Calculated properties

Within r2SCAN, amorphous Fe0.63B0.14Co0.13W0.1 (remark: a learned potential made the glass) is found to have a harmonic specific heat at 100 K of 0.194 J g⁻¹ K⁻¹, a harmonic specific heat at 150 K of 0.267 J g⁻¹ K⁻¹, a harmonic specific heat at 200 K of 0.308 J g⁻¹ K⁻¹, a harmonic specific heat at 250 K of 0.333 J g⁻¹ K⁻¹, a harmonic specific heat at 300 K of 0.349 J g⁻¹ K⁻¹ and a harmonic specific heat at 400 K of 0.367 J g⁻¹ K⁻¹. amorphous Ge0.38Te0.29Se0.27Sb0.06 was studied in r2SCAN with HSE06's shift (remark: a learned potential made the glass), where its index of refraction at 1550 nm equals 4.012.